a free-standing (101) film of 4 cation layers cut from polar orthorhombic (Pca21) HfO2, polar axis c, with 1 × (OH⁻ added on the positive face and H⁺ added on the negative face) per 36 Å² cell; r2SCAN on r2SCAN+rVV10 geometries (remark: not checked against measurements); E_surf (mean of both faces, relative to the crystal and free H2O at 0 K) 1.31 J m⁻²; energy measured from the monoclinic (P21/c) bulk and a reservoir of free H₂O at 0 K 804.2 meV per cation; bulk energy difference ΔE, parent phase minus monoclinic (P21/c) phase 61.7 meV per cation; H₂O adsorption energy per pair of charges placed on the faces, relative to the clean slab (negative if exothermic) -2.902 eV